Computed values

ZrTi2O in Cmmm, r2SCAN structure, axes c < a < b by r²SCAN+SOC -> resistivity–mean free path product for transport along a, constant-λ approximation 11.3 ×10⁻¹⁶ Ω m², ρ₀λ product along b (constant mean free path approximation) 14.1 ×10⁻¹⁶ Ω m², resistivity–mean free path product for transport along c, constant-λ approximation 22.8 ×10⁻¹⁶ Ω m², ρλ (constant λ, from direction-averaged σ) 14.7 ×10⁻¹⁶ Ω m²
Zr5ZnSn3 in #193, r2SCAN-relaxed structure by GGA-PBEsol -> resistivity–mean free path product for transport along a, constant-λ approximation 39.6 ×10⁻¹⁶ Ω m², resistivity–mean free path product for transport along c, constant-λ approximation 11.0 ×10⁻¹⁶ Ω m², ρλ (constant λ, from direction-averaged σ) 21.3 ×10⁻¹⁶ Ω m²
BaAg in #62, structure optimized with r2SCAN, axes chosen so that a > c > b by r²SCAN -> resistivity–mean free path product for transport along a, constant-λ approximation 31.4 ×10⁻¹⁶ Ω m², ρ₀λ product along b (constant mean free path approximation) 24.6 ×10⁻¹⁶ Ω m², resistivity–mean free path product for transport along c, constant-λ approximation 31.4 ×10⁻¹⁶ Ω m², ρλ (constant λ, from direction-averaged σ) 28.8 ×10⁻¹⁶ Ω m²
Bi2Te3-type In2Te3, r2SCAN-relaxed structure by HSE (remark: without dispersion, so weakly bound layers or chains may lie too far apart) -> resistivity–mean free path product for transport along a, constant-λ approximation 119 ×10⁻¹⁶ Ω m², resistivity–mean free path product for transport along c, constant-λ approximation 50.0 ×10⁻¹⁶ Ω m², ρλ (constant λ, from direction-averaged σ) 81.6 ×10⁻¹⁶ Ω m²
anti-NiAs-type NbN, r2SCAN-relaxed structure by r²SCAN -> resistivity–mean free path product for transport along a, constant-λ approximation 28.5 ×10⁻¹⁶ Ω m², resistivity–mean free path product for transport along c, constant-λ approximation 20.0 ×10⁻¹⁶ Ω m², ρλ (constant λ, from direction-averaged σ) 25.0 ×10⁻¹⁶ Ω m²
rock-salt YS by RPBE (remark: not checked against measurements) -> product of bulk resistivity and electron mean free path, ρ₀λ, for constant mean free path 10.2 ×10⁻¹⁶ Ω m²
NbRh in #10 by RPBE (remark: not checked against measurements; the lattice has imaginary phonons at 295 K in one or more functionals) -> ρλ product (constant mean free path), xx, along a 6.79 ×10⁻¹⁶ Ω m², ρλ product (constant mean free path), yy, along b 6.69 ×10⁻¹⁶ Ω m², zz component of the ρλ product, constant mean free path approximation 12.0 ×10⁻¹⁶ Ω m², off-diagonal xz component of the product of resistivity and mean free path, constant-λ model -0.135 ×10⁻¹⁶ Ω m², direction-averaged ρ₀λ product (constant mean free path approximation) 7.89 ×10⁻¹⁶ Ω m²
Y2Ni2Ga in #71, r2SCAN-relaxed structure, a < b < c by HSE -> resistivity–mean free path product for transport along a, constant-λ approximation 10.8 ×10⁻¹⁶ Ω m², ρ₀λ product along b (constant mean free path approximation) 32.5 ×10⁻¹⁶ Ω m², resistivity–mean free path product for transport along c, constant-λ approximation 14.4 ×10⁻¹⁶ Ω m², ρλ (constant λ, from direction-averaged σ) 15.6 ×10⁻¹⁶ Ω m²
La3Ga in #221, r2SCAN-relaxed structure by GGA-PBEsol (remark: the lattice has imaginary phonons at 295 K in one or more functionals) -> product of bulk resistivity and electron mean free path, ρ₀λ, for constant mean free path 11.2 ×10⁻¹⁶ Ω m²
HfRuP in #189 by r²SCAN (remark: not checked against measurements; the phonons aren't converged; the lattice has imaginary phonons at 295 K in one or more functionals) -> resistivity–mean free path product for transport along a, constant-λ approximation 33.0 ×10⁻¹⁶ Ω m², resistivity–mean free path product for transport along c, constant-λ approximation 7.84 ×10⁻¹⁶ Ω m², direction-averaged ρ₀λ product (constant mean free path approximation) 15.9 ×10⁻¹⁶ Ω m²
LaRhIn2 in #63, r2SCAN-relaxed structure, a < c < b by LAK -> resistivity–mean free path product for transport along a, constant-λ approximation 22.5 ×10⁻¹⁶ Ω m², ρ₀λ product along b (constant mean free path approximation) 22.3 ×10⁻¹⁶ Ω m², resistivity–mean free path product for transport along c, constant-λ approximation 17.2 ×10⁻¹⁶ Ω m², ρλ (constant λ, from direction-averaged σ) 20.4 ×10⁻¹⁶ Ω m²
LiCa2Si3 in #58, r2SCAN-optimized geometry with lattice parameters c < a < b by HSE -> resistivity–mean free path product for transport along a, constant-λ approximation 70.1 ×10⁻¹⁶ Ω m², ρ₀λ product along b (constant mean free path approximation) 738 ×10⁻¹⁶ Ω m², resistivity–mean free path product for transport along c, constant-λ approximation 18.4 ×10⁻¹⁶ Ω m², ρλ (constant λ, from direction-averaged σ) 42.9 ×10⁻¹⁶ Ω m²